DFT results

Q: What does r2SCAN+rVV10 give for (Sr, Hf)-codoped w-AlN with Sr on 25% and Hf on 25% of cation sites (fully relaxed Al₂₄Sr₁₂Hf₁₂N₄₈ supercell, one special quasi-random structure) (remark: this method missed its lab check)?
A: The basal-plane high-frequency permittivity ε_∞,11, 3 ∥ c is 5.43 and the ε_∞,∥ is 5.54.

Q: What does DFT-r2SCAN give for an O atom (bonded to 2 Ga and 1 Zn; to 1 In and 2 Ga without the defect; 2.89 Å from the defect) at interstitial H (charge -1; as a hydroxyl; nearest metals Zn at 2.5 Å, In at 2.5 Å, In at 2.6 Å, Zn at 2.6 Å and In at 3.6 Å) in amorphous InGaZnO4 of low density (5.24 g/cm³) (remark: such values missed their lab check; a learned potential made the glass; metals trap two of the electrons, and in HSE06 such forms are almost never as stable as charge +1; includes a lasting rearrangement of the glass)?
A: The oxygen-17 quadrupolar coupling C_Q is 5.36 MHz and the electric field gradient asymmetry parameter is 0.18.